pristine (0001) facet of Ru, ordered monolayer of the thiol C7H8S (R-SH → RS* + ½ H2, R = benzyl), 3.97 × 10¹⁴ molecules/cm², 2 per cell; optB88-vdW on rev-vdW-DF2 geometries (remark: not checked against measurements; noisy by about 0.05 eV); work function of the bare surface: 5.33 eV
Ge (Fd-3m) doped with 1.56 at.% substitutional Tl (6.8×10²⁰ cm⁻³), non-SOC calculation, ordered array of neutral impurities, host at its undoped r2SCAN lattice constants, conduction band edge defined at L; LAK on r²SCAN geometries (remark: not checked against measurements); Fermi energy measured down from the top of the valence band in the dopant-free host with as many holes and a uniform neutralizing background: 0.321 eV
Al0.75Sc0.25N (wurtzite), Zr content 12.5% of cation sites, compensating cation vacancies 4.17% of cation sites, zero stress, single Al28Sc12Zr6N48 SQS, monodomain state; LDA (remark: not checked against measurements); e33 piezoelectric coefficient: 3.36 C/m²; e31 piezoelectric coefficient: -0.73 C/m²; e15 piezoelectric coefficient: -0.18 C/m²; effective thin-film piezoelectric coefficient e31,f: -3.21 C/m²
gaseous PtCl2(CO)2, name: dicarbonyldichloroplatinum; ωB97M-V//ωB97X-D3(BJ); lowest-energy spin multiplicity: 1
an isolated pair of neutral Sb atoms, lowest electronic state found, classical scattering by the repulsive part of the potential, by centre-of-mass energy; scalar-relativistic Hartree-Fock (remark: not checked against measurements); momentum-transport cross section for collisions at 100 eV: 5.75 Å²; momentum-transport cross section for collisions at 300 eV: 3.72 Å²; momentum-transport cross section for collisions at 1000 eV: 2.12 Å²; momentum-transport cross section for collisions at 3000 eV: 1.13 Å²
isolated system of one neutral selenium atom and one neutral thallium atom, interaction energy as a fraction of the bare internuclear repulsion, lowest state identified; scalar-relativistic r²SCAN (remark: not checked against measurements; lacks spin-orbit coupling, which matters here); screening function at r = 1.8 Å: 0.000183; screening function at r = 2 Å: -2.42e-05; screening function at r = 2.2 Å: -0.000124
corundum (Al2O3), aluminum-site iron, charge -2, spin 3/2, about C3 symmetry, nucleus: O with 3 Al at 1.78 to 1.89 Å and 1 Fe at 2.29 Å, 2.29 Å from the atom with the most spin, mean of 3 alike; HSE; ¹⁷O Fermi contact term: -11.6 MHz; A_dip(¹⁷O) (A∥ = A_iso + 2A_dip): -1.79 MHz; quadrupolar coupling constant χ of oxygen-17: 2.79 MHz; electric field gradient asymmetry parameter: 0.60; integrated spin magnetization in the atom's Voronoi volume: 0.029 electrons; N_s↑ − N_s↓ in the atom's PAW sphere: 0.004 electrons
the gas-phase dissociative ionization e⁻ + IrO2H2 → Ir(O)H2 + O⁺ + 2 e⁻; B2GP-PLYP-D3(BJ)//ωB97X-D3(BJ) (remark: not checked against measurements); thermochemical threshold at 0 K: 18.64 eV
surface reaction Mo(C6H6)2_ads → Mo(C6H6)_ads + C6H6_ads over Mo(110); harmonic transition-state theory on r²SCAN+rVV10//rev-vdW-DF2 (remark: the same calculation in rev-vdW-DF2 missed its lab check on barriers; the path may rise further; only an estimate, as no saddle converged); log10 of the forward rate constant in s⁻¹ at 200 °C: 11.3; log10 of the forward rate constant in s⁻¹ at 300 °C: 11.4; log10 of the forward rate constant in s⁻¹ at 400 °C: 11.5; log₁₀(k_−1/s⁻¹), reverse step, per site with θ = 1 for each reacting adsorbate, T = 300 °C: -20.2; log10 of the reaction probability per incident gas molecule at 300 °C: 0.0
the transition state of the gas-phase reaction MoCl5 + Si(NH2)(OSiH3)3 → Mo(NHSi(OSiH3)3)Cl4 + HCl, doublet path; second reactant: a molecular model of an amino group on oxide; surface modeled: silicon oxynitride; ωB97X-D3(BJ); imag. freq. (abs. value): 597 cm-1; net Hirshfeld charge on the first reactant moiety: 0.09 e; net unpaired spin population on the atoms from the first reactant: 0.99
HfNBr_ad → HfN_ad + Br_ad on the (100) facet of HfN terminated by both Hf and N; harmonic transition-state theory on rev-vdW-DF2 (remark: this method missed its lab check on barriers; the program warned about an electronic state); log10 of the forward rate constant in s⁻¹ at 200 °C: 6.8; log10 of the forward rate constant in s⁻¹ at 300 °C: 7.8; log10 of the forward rate constant in s⁻¹ at 400 °C: 8.5; log₁₀(k_−1/s⁻¹), reverse step, per site with θ = 1 for each reacting adsorbate, T = 300 °C: 10.7
model native oxide of Mo: a-MoO3, 4.1 OH nm⁻², reaction O-H* + Ru(tmm)(CO)3 → O-Ru(CO)3(tmm·H)* (Ru(tmm)(CO)3 = tricarbonyl(trimethylenemethane)ruthenium), 1.46 nm² surface unit cell; HSE06-D3(BJ)//r²SCAN+rVV10 (remark: not checked against measurements; one patch of a glass that a learned potential made); ΔE_rxn (separated reactants → adsorbed products): -1.40 eV
gas-phase reaction Al(iPr-amd)3 → Al(iPr-amd)2 + iPr-amd, iPr-amd: N,N'-diisopropylacetamidinato; PBE0-D3(BJ) (remark: not checked against measurements); enthalpy of bond dissociation at 298 K: 454.3 kJ mol⁻¹; reaction entropy change at 298 K, 1 bar: 266 J/(mol K)
an isolated pair of neutral Zn and Ge atoms, lowest electronic state found, relative to the separate atoms; scalar-relativistic LDA (remark: not checked against measurements); interatomic potential energy U(r) at r = 0.25 Å: 9801.3 eV; interatomic potential energy U(r) at r = 0.3 Å: 6448.6 eV; interatomic potential energy U(r) at r = 0.35 Å: 4288.3 eV; interatomic potential energy U(r) at r = 0.4 Å: 2910.2 eV; interatomic potential energy U(r) at r = 0.45 Å: 2054.7 eV; interatomic potential energy U(r) at r = 0.5 Å: 1499.0 eV
non-crystalline Ta2O5 with 4.7 surface OH groups per square nanometer, reaction OH* + aniline → NHPh* + H2O, supercell area 1.27 nm², p_gas = 10 Pa; transition-state theory on HSE06-D3(BJ)//r²SCAN+rVV10 (remark: not checked against measurements; one patch of a glass that a learned potential made; the slab has a lower form); E_a for desorption of the gaseous product (Arrhenius, 250 °C): 0.40 eV; 250 °C desorption rate constant of the gaseous product, as log10(k/s⁻¹): 12.3
a-InGaZnO4, In atom (with a share of the trapped electrons; neighbours O at 2.14, 2.16, 2.28 and 2.58 Å; nearest metal Zn at 2.55 Å; 3.28 Å from the defect) at interstitial H (charge -1; as a hydroxyl; nearest metals Zn at 2.5 Å, Ga at 2.6 Å, Ga at 2.6 Å, Zn at 2.7 Å and In at 3.0 Å); r²SCAN (remark: a learned potential made the glass; it may ionize in a larger cell; metals trap two of the electrons, and in HSE06 such forms are almost never as stable as charge +1; includes a lasting rearrangement of the glass); defect-induced increase in the s-electron population of the atom's sphere: 0.17